Ag5Ge [Amm2]
functional: r²SCAN
formation energy: 0.10 eV/atom